Calculated properties

When Ru [P63/mmc, no. 194] (biaxial tension, ε_xx = ε_yy, σ_zz = 0, z ⊥ (11-20)) is calculated with GGA-PBEsol (remark: past the first instability in r2SCAN), the in-plane Cauchy stress (σ_1 + σ_2)/2 under 8% biaxial strain is 40.7 GPa, the in-plane Cauchy stress (σ_1 + σ_2)/2 under 10% biaxial strain is 45.5 GPa, the in-plane Cauchy stress (σ_1 + σ_2)/2 under 12% biaxial strain is 48.5 GPa, the in-plane Cauchy stress (σ_1 + σ_2)/2 under 14% biaxial strain is 49.6 GPa, the in-plane Cauchy stress (σ_1 + σ_2)/2 under 15% biaxial strain is 49.4 GPa and the in-plane Cauchy stress (σ_1 + σ_2)/2 under 16% biaxial strain is 46.0 GPa.
When Co [P63/mmc, no. 194] (biaxial tension, ε_xx = ε_yy, σ_zz = 0, z ⊥ (10-10)) is calculated with r²SCAN, the in-plane Cauchy stress (σ_1 + σ_2)/2 under 0.8% biaxial strain is 2.33 GPa, the in-plane Cauchy stress (σ_1 + σ_2)/2 under 1.4% biaxial strain is 4.02 GPa, the in-plane Cauchy stress (σ_1 + σ_2)/2 under 1.7% biaxial strain is 4.75 GPa, the in-plane Cauchy stress (σ_1 + σ_2)/2 under 2% biaxial strain is 5.43 GPa and the in-plane Cauchy stress (σ_1 + σ_2)/2 under 2.2% biaxial strain is 5.68 GPa.
We ran GGA-PBEsol on AlAs [F-43m, no. 216] (biaxial tension, ε_xx = ε_yy, σ_zz = 0, z ⊥ (111)) and found that its in-plane Cauchy stress (σ_1 + σ_2)/2 under 12% biaxial strain is 12.0 GPa, its in-plane Cauchy stress (σ_1 + σ_2)/2 under 14% biaxial strain is 12.7 GPa, its in-plane Cauchy stress (σ_1 + σ_2)/2 under 16% biaxial strain is 13.3 GPa, its in-plane Cauchy stress (σ_1 + σ_2)/2 under 18% biaxial strain is 13.6 GPa, its in-plane Cauchy stress (σ_1 + σ_2)/2 under 20% biaxial strain is 13.8 GPa and its in-plane Cauchy stress (σ_1 + σ_2)/2 under 22% biaxial strain is 13.8 GPa.
When AlCo [Pm-3m, no. 221] (biaxial tension, ε_xx = ε_yy, σ_zz = 0, z ⊥ (111)) is calculated with r²SCAN (remark: run without spin, though a magnetic state lies lower at the highest stress), the in-plane Cauchy stress (σ_1 + σ_2)/2 under 24% biaxial strain is 36.3 GPa.